Computed values

Ba2S3 (I41md), +4.5% uniaxial strain along [001], other dimensions held by GGA-PBEsol → mean distance to the nearest neighbour 2.673 Å, shortest distance from S to its first shell of neighbours 2.105 Å, longest distance from S to its first shell of neighbours 3.375 Å
RuIrO4 (P-42_1m), (110) biaxial strain, ε = -3% by GGA-PBEsol → density of states within about 0.4 eV of the Fermi level 0.473 states/eV per atom, energy relative to the unstrained cell 47.65 meV/atom, mean in-plane stress, positive in tension -25.31 GPa
Ni3AlC (Pm-3m) by r²SCAN → volume 10.5 Å³ per atom
Al5Ga3N8 (P-4), -1.2% biaxial strain in the (100) plane by PBE+D4 → volume 10.7 Å³ per atom